First-principles data

[HSEsol] iron germanide (Fe13Ge3) (Pm-3m), +0.75% uniaxial strain parallel to [110]: net spin moment = 2.3 μ_B/atom
[r2SCAN] thulium oxysulfide (P-3m1): net spin moment = 0.8 μ_B/atom
[MS-PBEl] VWS3Se (P3m1), at 2 GPa: net spin moment = 0.2 μ_B/atom
[r2SCAN] plutonium diselenide (P4/nmm), +1% equibiaxial strain in (001): net spin moment = 1.6 μ_B/atom
[rev-vdW-DF2] Mn-Fe-Pd compound Mn2Fe5Pd3 (P2/m) (remark: doubtful): net spin moment = 0.9 μ_B/atom
[r2SCAN] HfCrIr6 (P4/mmm), on the lattice of HfCrPt6: net spin moment = 0.1 μ_B/atom
[PBEsol] Cr-Ni compound CrNi3 (R-3m): net spin moment = 0.5 μ_B/atom
[MVS] diiron boride (I4/mcm), at a pressure of 4.5 GPa: net spin moment = 1.5 μ_B/atom [measured: Fe2B (I4/mcm) at ambient pressure: saturation moment per atom 1.27 μB (extrapolated to 0 K)]
[rev-vdW-DF2] CuAs2O6 (P-1), -1.6% uniaxial strain along [010]: net spin moment = 0.1 μ_B/atom
[PBEsol] W-Ru-Co compound W2Ru7Co (P3m1): net spin moment = 0.0 μ_B/atom
[MS1] lithium iron iodide (LiFeI4) (P2/m), FM state: net spin moment = 0.8 μ_B/atom
[LDA] NiZrGeAs (P4/nmm), at a pressure of 4 GPa: net spin moment = 0.0 μ_B/atom
[PBEsol+SOC] Eu-Ir-Pb compound EuIrPb (P4/nmm), at a pressure of 4 GPa: net spin moment = 2.3 μ_B/atom
[PBEsol] HfTi2Cr2N5 (R3m), R3m order with 20% unlike pairs: net spin moment = 0.5 μ_B/atom
[PBEsol] lanthanum ruthenium manganese silicide (LaRuMnSi2) (I-4m2): net spin moment = 0.5 μ_B/atom
[SOGGA] FeS2I (C2/m): net spin moment = 0.0 μ_B/atom